- Rh (No. 225), freestanding (110) thin film (t = 1.21 nm), 9 atomic planes, ordered array of 9.8 F adatoms per nm² on the upper surface, at 300 K, current flow in the [001] direction: RPBE on rescaled r²SCAN geometries (remark: not checked against measurements; functionals differ widely on its moments) conductance per unit width in the ballistic limit (Fermi energy shifted by -0.2 eV) 16.1 G₀/nm, conductance per unit width in the ballistic limit (Fermi energy shifted by -0.1 eV) 17.2 G₀/nm, conductance per unit width in the ballistic limit (Fermi energy shifted by +0.1 eV) 16.2 G₀/nm, conductance per unit width in the ballistic limit (Fermi energy shifted by +0.2 eV) 18.5 G₀/nm